{"formula": "Si(100)-(2×1) surface with all dimers doubly occupied by Cl (one per dimer atom)", "case": "one impact of a neutral 25 eV He atom, normal incidence at 0 K, aimed 0.1 Å off the highest Si, the path missing an Cl 1.9 Å above the top by 0.75 Å and a top-level Si by 0.10 Å, z measured downward from the host's highest atom, negative above it", "xc": "r²SCAN molecular dynamics", "remark": "one trajectory, not a mean", "distance from the projectile to its nearest atom (at 13.4 fs) [Å]": 1.55, "distance from the projectile to its nearest atom (at 15.9 fs) [Å]": 1.24, "distance from the projectile to its nearest atom (at 26.3 fs) [Å]": 1.33, "distance from the projectile to its nearest atom (at 29.4 fs) [Å]": 0.93, "distance from the projectile to its nearest atom (at 38.7 fs) [Å]": 2.12, "distance from the projectile to its nearest atom (at 49.1 fs) [Å]": 1.42}
{"formula": "hydroxylated monoclinic HfO2(-111), with 2.3 terminal OH, 2.3 bridging OH and 2.3 H2O per nm²", "case": "one impact of a neutral 25 eV Ar atom, incident along the normal, on a line that passes 1.16 Å from H 0.2 Å above the top and 1.18 Å from O 0.3 Å below the top, slab at 0 K, depths below the host's highest atom, negative above it", "xc": "r²SCAN molecular dynamics", "remark": "one trajectory, not a mean", "distance from the projectile to its nearest atom (at 1.2 fs) [Å]": 2.96, "distance from the projectile to its nearest atom (at 7.1 fs) [Å]": 2.38, "distance from the projectile to its nearest atom (at 13 fs) [Å]": 1.89, "distance from the projectile to its nearest atom (at 19 fs) [Å]": 1.80, "distance from the projectile to its nearest atom (at 26.1 fs) [Å]": 1.93, "distance from the projectile to its nearest atom (at 33.9 fs) [Å]": 2.35}